PBEsol run on Hf₂PSeSCl, atomically thin sheet finished: calculated band gap = 0.23 eV
PBEsol run on InGaAl2Sb4 [R3m] finished: Voigt–Reuss–Hill shear modulus = 26.46 GPa, Young's modulus E in the Hill approximation = 67.45 GPa, elastic stiffness coefficient c11 = 89.32 GPa, elastic stiffness coefficient c12 = 32.14 GPa, elastic stiffness coefficient c13 = 27.24 GPa, elastic stiffness coefficient c33 = 97.10 GPa
PBE+D3(BJ) run on GaScO₃ [P3m1], atomically thin sheet, 4 monolayers finished: mean nearest-neighbour (NN) spacing = 1.917 Å, height difference Δz between the highest and lowest atoms = 25.03 Å, average layer spacing d_avg = 6.841 Å
RPBE run on SnZrS₄, atomically thin sheet finished: electron affinity = 6.09 eV